HO2Ru (Pmn2_1) / r2SCAN meta-GGA / rigidity modulus 85 GPa / modulus of elasticity in tension 223 GPa
IrGe2 (Fm-3m) / r²SCAN+rVV10 / rigidity modulus 24 GPa / modulus of elasticity in tension 69 GPa
AgCu2PSe4 (Pmn21) / r2SCAN meta-GGA / rigidity modulus 23 GPa / modulus of elasticity in tension 61 GPa
Ni3InGa2 (P6/mmm) / r2SCAN meta-GGA / rigidity modulus 73 GPa / modulus of elasticity in tension 185 GPa